| Formula | Symmetry | Case | Theory | Remark | Result |
|---|---|---|---|---|---|
| vanadium disilicide | P6₂22, #180 | Si-rich by 0.2 at.% | RPBE + transition-state theory with r2SCAN vibrations | the same calculation in r2SCAN missed its lab check on diffusion in compounds; leaves out a mechanism that could be faster; a lower path may exist | Arrhenius activation energy at 300 °C of the net-transport (not tracer) diffusivity of whole formula units (along c) 4.24 eV; log10 of the net-transport (not tracer) diffusivity of whole formula units in cm²/s at 100 °C (along c) -60.2; log10 of the net-transport (not tracer) diffusivity of whole formula units in cm²/s at 300 °C (along c) -40.3; log10 of the net-transport (not tracer) diffusivity of whole formula units in cm²/s at 400 °C (along c) -34.7 |
| titanium monosilicide | Pnma, #62 | stoichiometric composition | r2SCAN + transition-state theory with r2SCAN vibrations | this method missed its lab check on diffusion in compounds; leaves out a mechanism that could be faster; a lower path may exist | Arrhenius activation energy at 300 °C of the net-transport (not tracer) diffusivity of whole formula units (along a) 5.81 eV; log10 of the net-transport (not tracer) diffusivity of whole formula units in cm²/s at 100 °C (along a) -76.6; log10 of the net-transport (not tracer) diffusivity of whole formula units in cm²/s at 300 °C (along a) -49.2; log10 of the net-transport (not tracer) diffusivity of whole formula units in cm²/s at 400 °C (along a) -41.6; prefactor of the net-transport (not tracer) diffusivity of whole formula units (along a) 80 cm²/s; activation volume of the net-transport (not tracer) diffusivity of whole formula units (along a) 1.50 atomic volumes |
| PdSi | Pnma | 0.2 at.% excess Pd | PBEsol + transition-state theory with r2SCAN vibrations | the same calculation in r2SCAN missed its lab check on diffusion in compounds; a lower path may exist | Arrhenius activation energy at 300 °C of the net-transport (not tracer) diffusivity of whole formula units (along b) 1.05 eV; log10 of the net-transport (not tracer) diffusivity of whole formula units in cm²/s at 100 °C (along b) -19.3; log10 of the net-transport (not tracer) diffusivity of whole formula units in cm²/s at 300 °C (along b) -14.2; log10 of the net-transport (not tracer) diffusivity of whole formula units in cm²/s at 400 °C (along b) -12.9 |
| calcium monosilicide | Cmcm, #63 | Si-rich by 0.2 at.% | PBEsol + transition-state theory with r2SCAN vibrations | the same calculation in r2SCAN missed its lab check on diffusion in compounds; a lower path may exist | Arrhenius activation energy at 300 °C of the net-transport (not tracer) diffusivity of whole formula units (along c) 1.30 eV; log10 of the net-transport (not tracer) diffusivity of whole formula units in cm²/s at 100 °C (along c) -23.0; log10 of the net-transport (not tracer) diffusivity of whole formula units in cm²/s at 300 °C (along c) -16.0; log10 of the net-transport (not tracer) diffusivity of whole formula units in cm²/s at 400 °C (along c) -14.3 |
| Al₅Mo | R3̄c, #167 | Mo-rich by 0.2 at.% | r2SCAN + transition-state theory with r2SCAN vibrations | this method missed its lab check on diffusion in compounds; a lower path may exist | Arrhenius activation energy at 300 °C of the net-transport (not tracer) diffusivity of whole formula units (in the basal plane) 2.19 eV; log10 of the net-transport (not tracer) diffusivity of whole formula units in cm²/s at 100 °C (in the basal plane) -32.6; log10 of the net-transport (not tracer) diffusivity of whole formula units in cm²/s at 300 °C (in the basal plane) -22.3; log10 of the net-transport (not tracer) diffusivity of whole formula units in cm²/s at 400 °C (in the basal plane) -19.4; prefactor of the net-transport (not tracer) diffusivity of whole formula units (in the basal plane) 0.001 cm²/s; activation volume of the net-transport (not tracer) diffusivity of whole formula units (in the basal plane) 0.78 atomic volumes |
| NbSi2 | P6222 | 0.2 at.% excess Si | PBEsol + transition-state theory with r2SCAN vibrations | the same calculation in r2SCAN missed its lab check on diffusion in compounds; a lower path may exist | Arrhenius activation energy at 300 °C of the net-transport (not tracer) diffusivity of whole formula units (in the basal plane) 4.50 eV; log10 of the net-transport (not tracer) diffusivity of whole formula units in cm²/s at 100 °C (in the basal plane) -64.3; log10 of the net-transport (not tracer) diffusivity of whole formula units in cm²/s at 300 °C (in the basal plane) -43.1; log10 of the net-transport (not tracer) diffusivity of whole formula units in cm²/s at 400 °C (in the basal plane) -37.2 |
| nickel monoaluminide | Pm3̄m, #221 | Ni-rich by 0.2 at.% | PBEsol + transition-state theory with r2SCAN vibrations | the same calculation in r2SCAN missed its lab check on diffusion in compounds; a lower path may exist | Arrhenius activation energy at 300 °C of the net-transport (not tracer) diffusivity of whole formula units 2.91 eV; log10 of the net-transport (not tracer) diffusivity of whole formula units in cm²/s at 100 °C -42.8; log10 of the net-transport (not tracer) diffusivity of whole formula units in cm²/s at 300 °C -29.3; log10 of the net-transport (not tracer) diffusivity of whole formula units in cm²/s at 400 °C -25.4 |
| Ni2Si | Pnma | 0.2 at.% excess Ni | PBEsol + transition-state theory with r2SCAN vibrations | the same calculation in r2SCAN missed its lab check on diffusion in compounds; a lower path may exist | Arrhenius activation energy at 300 °C of the net-transport (not tracer) diffusivity of whole formula units (along c) 2.72 eV; log10 of the net-transport (not tracer) diffusivity of whole formula units in cm²/s at 100 °C (along c) -38.9; log10 of the net-transport (not tracer) diffusivity of whole formula units in cm²/s at 300 °C (along c) -26.1; log10 of the net-transport (not tracer) diffusivity of whole formula units in cm²/s at 400 °C (along c) -22.5 |